When an O vacancy near the Al2O3/In-terminated InP(001) interface (0.1 Å into the amorphous Al2O3 from interface 1, the upper cation-terminated (001) face of InP against Al2O3, total charge 0, reaction: the O vacancy + H2 → 2 H on its cations) is calculated with HISS + transition-state theory with a kT/h prefactor (remark: one path at one site in one model; the products have a lower arrangement; not checked against measurements), the common logarithm of the zero-point-corrected back-reaction rate in s⁻¹ at 125 °C is -2.4 and the common logarithm of the zero-point-corrected back-reaction rate in s⁻¹ at 400 °C is 4.1. When a 6-atom Nb cluster on bare TiN(111), ending in Ti (lowest form found, unreacted with the surface) is calculated with PBEsol (remark: the same calculation in r2SCAN+rVV10 missed its lab check; a larger cell may hold a lower, longer shape; the program warned about an electronic state; the slab's magnetism may be an artefact), the binding energy per atom relative to free atoms (positive = bound) is 7.01 eV. We ran r²SCAN with HSE06 band edges on strontium-site cerium in orthorhombic Bi2O9SrTa2 (Cmc21, #36) (best-case growth conditions for incorporation, μ_Ce = -6.67 eV and μ_Sr = -5.01 eV with the elemental standard states as zero) (remark: not checked against measurements) and found that its defect formation energy of the +2 charge state for EF at the valence band edge is -4.64 eV, its defect formation energy of the +1 charge state for EF at the valence band edge is -2.51 eV and its formation energy with the Fermi level at midgap is -0.87 eV. When the band of the symmetric Al-N stretch of N bonded to two Al and two C (mixed with the motion of the slab's own bonds; one mode per cell) at the reacting site after the step SiMe3* → SiMe2* + Me* (earlier: SiMe3(NMe2) dissociates at its bond to NMe2) on pristine Al(111) slab (simulation cell of 1.1 nm²) is calculated with rev-vdW-DF2 (remark: the product may have lower forms), the ⟨d⟩ of the stretching bonds is 2.009 Å. When the Ga vacancy plus 3 H near the interface of Al2SiO5 on GaN(0001) (distance from interface 1 3.5 Å, within GaN, (0001) Ga-face in contact with Al2SiO5) is calculated with HSE06 (remark: one site in one model; the defect moves or rebonds away from this site; includes a wider rearrangement of the stack; not checked against measurements), the binding energy (positive if bound) relative to 3 separate atoms of interstitial H 5.1 Å into the GaN (Fermi level at mid-gap of GaN) is 9.03 eV. When the gas-phase oxidative addition Ir(EtCp)(CO) + CH3CH2I → Ir(C2H5)(EtCp)I(CO) is calculated with PBE0-D3(BJ)//ωB97X-D3(BJ) (remark: the same calculation in ωB97M-V missed its lab check on transition metals' reaction enthalpies; strong spin-orbit coupling is left out), the enthalpy of reaction at 298 K is -269.6 kJ mol⁻¹. We ran r2SCAN on a Zn atom (bonded to 4 O; 2.69 Å from the defect) at interstitial H (charge -1; as a hydroxyl; nearest metals Zn at 2.4 Å, In at 2.5 Å, Zn at 2.7 Å, In at 2.9 Å and In at 3.0 Å) in amorphous In-Ga-Zn-O (In:Ga:Zn = 2:1:2) (remark: not checked against measurements; a learned potential made the glass; it may ionize in a larger cell; metals trap two of the electrons, and in HSE06 such forms are almost never as stable as charge +1; without the cell's charged background, about 0.2 eV higher per unit of positive charge; with the core hole its sign may differ) and found that its Zn 1s binding energy shift in the initial-state approximation, relative to the Zn mean in the pristine film is 0.42 eV and its initial-state contribution to the Zn 1s binding energy shift, referenced to the same atom with no defect present is 0.18 eV. We ran r²SCAN + T-matrix and Boltzmann transport on gallium-site chromium in beta-Ga2O3 (C2/m, #12) (octahedrally coordinated Ga site, +1 charge state, spin with 2 unpaired electrons, without carrier scattering, 1e20 cm⁻³ defects) (remark: this method missed its lab check on dopants that give free carriers; leaves out scattering by the defect's spin or reorientation; the change in the bonds probably reaches beyond the atoms calculated) and found that its average defect scattering rate of 1.5 THz phonons from mass contrast alone is 0.027 ns⁻¹, its average defect scattering rate of 2 THz phonons from mass contrast alone is 0.098 ns⁻¹, its average defect scattering rate of 3 THz phonons from mass contrast alone is 0.47 ns⁻¹, its average defect scattering rate of 4 THz phonons from mass contrast alone is 3.6 ns⁻¹ and its average defect scattering rate of 6 THz phonons from mass contrast alone is 7.8 ns⁻¹. We ran RPBE ΔSCF on r²SCAN+rVV10 geometries on an F atom (bonded to Si; one of 2 alike) of intact adsorbed SiF2 on bare Cu(111) (coverage 1.14 per nm²) (remark: not checked against measurements) and found that its BE(F 1s) + Φ(adsorbate-free surface) − BE(F 1s, F bonded to Si in SiF2 gas) is -2.97 eV. When the ligand transfer F* + BI3 → I* + BFI2, which hands I to a top Al atom (originally bonded to 3 O and 3 F) on fluorinated α-Al2O3(0001), with 15.3 F per nm² (1.37 nm² cell) is calculated with ωB97M-V//r²SCAN+rVV10 (remark: not checked against measurements; a surface atom is also pulled from its site; the product has a lower form), the ΔE (separated reactants → separated products) is 2.04 eV and the reaction energy of the product desorption step is 0.55 eV. We ran TASK on N on O's site with added H near the interface of amorphous Al2O3 on β-Ga2O3(-201) (1.1 Å deep, β-Ga2O3 side of interface 1) (remark: one site in one model; shallow levels aren't counted; the passivant doesn't stay bonded at the defect; includes a wider rearrangement of the stack) and found that its ground-state charge q at the p-type limit (EF = VBM) of β-Ga2O3 is 2 e and its stable charge state q for EF at conduction-band minimum of β-Ga2O3 is 0.00 e. When an O atom (bonded to O, and to Si of the surface; one of 2 alike) of intact adsorbed O3 on pristine (10-10) facet of β-phase Si3N4 (areal coverage of 0.76 per square nanometer) is calculated with HSE06 ΔSCF on r²SCAN+rVV10 geometries (remark: its lab check passed, but had no case like this; a bond of the surface opens; less sure, as electrons probably drifted into a level that the hole pulls down), the binding energy Eb of the oxygen 1s level with respect to the vacuum level of the surface without adsorbates (calibrated to one measured line) is 538.47 eV. When an O atom (in C4H12NO3Si; bonded to O and C) of the adsorbed product of the step O-SiMe2(NMe2)* + O3 → O-SiMe(NMe2)(OOOMe)* (earlier: SiMe2(NMe2)2 binds at O-H and loses NMe2 as HNMe2) on α-cristobalite SiO2(101) slab with single (Q3) silanols at a coverage of 4.9 nm⁻² (areal coverage of 0.61 per square nanometer) is calculated with PBEsol ΔSCF on r²SCAN+rVV10 geometries (remark: not checked against measurements; the product may have lower forms; less sure, as electrons probably drifted into a level that the hole pulls down), the O 1s binding energy shift relative to O bonded to O in gas-phase O3 is -2.28 eV. When cyclo-CCHCHCHCH adsorbed on the Al/Ru-terminated RuAl(110) surface is calculated with rev-vdW-DF2, the adsorbate net charge from Bader charge analysis is -0.60 e, the adsorbate-induced work function change, one adsorbate per 1.01 nm² is -0.66 eV and the wavenumber of the stiffest harmonic adsorbate mode is 3132 cm⁻¹. We ran PBEsol on HSE06 geometries on gallium-site strontium in GaN (charge 0, spin 1/2, about Cs symmetry, nucleus: Ga with 4 N at 1.93 to 1.95 Å, 4.61 Å from the atom with the most spin, mean of 2 alike) (remark: rough, as it's sensitive to the k-mesh; the isotropic part lacks core polarization) and found that its isotropic hf interaction constant a of ⁶⁹Ga is -6.29 MHz and its anisotropic part (A∥ − a_iso)/2 of the ⁶⁹Ga hyperfine interaction is 3.29 MHz. When a C atom (in C2H7NOZr; bonded to 3 H and N; one of 2 alike) of the adsorbed product of the step (O)2Zr(NMe2)2* + H2O → (O)2Zr(NMe2)(OH)* + HNMe2 (earlier: Zr(NMe2)4 binds at O-H and loses NMe2 as HNMe2, then the grafted group loses NMe2 as HNMe2 to another O-H) on hydroxylated monoclinic ZrO2(-111), with 4.5 bridging OH per nm² (coverage 0.75 per nm²) is calculated with HSE06 ΔSCF on r²SCAN+rVV10 geometries (remark: not checked against measurements; the product may have lower forms), the C 1s CLS relative to gas-phase Zr(NMe2)4 reference (C bonded to 3 H and N, mean over 8 atoms) is -1.20 eV.